At the r2SCAN level, the (10-10) surface of RbCd(CO3)F (space group P-6m2) (ending in Rb over 2 O, from the bulk band edges) shows a VBM depth below vacuum of 3.84 eV.
According to HSE06, Ba2TmNbO6(100) surface (space group Fm-3m) (outermost layer O, subsurface 2 Ba, from the bulk band edges) (remark: 4f levels left out) has a VBM depth below vacuum of 4.87 eV.
According to HSE06, BaSrSn(101) surface (space group Pnma) (outermost layer BaSn, subsurface Ba, from the bulk band edges) has a VBM depth below vacuum of 2.71 eV.
According to r2SCAN, BeZnSi2As4(001) surface (space group I-4) (outermost layer half a layer of ZnSi, subsurface 2 As, from the bulk band edges) has a VBM depth below vacuum of 4.71 eV.